Calculated properties

crystal; space group; system; theory; remark; computed band gap [eV]
trigonal MoPt₂Se₅Te; P3m1; -; HSE06; -; 0.00
rhombohedral MgHg₃S₄; R3m; -; HSE06; -; 0.97
tetragonal Mn₃Pd₅; P4/mmm; (110)-layered antiferromagnetic order; r2SCAN; -; 0.00
monoclinic C₁₂H₁₆CdN₂Se₈; C2/m; -; r2SCAN0; -; 2.58
orthorhombic Sc₃Ge₄; Cmcm; -; optB88-vdW; -; 0.00
Cu3AsSeS3; Cm; -; HSE06; doubtful; 0.49
3R-molybdenum disulfide; -; shear strain of +6.75% between the [112̄0] and [0001] directions; LDA; -; 0.89
tetragonal BePbN₂; I4̄2d; with the lattice vectors of BeGeN₂; HSE06; -; 1.67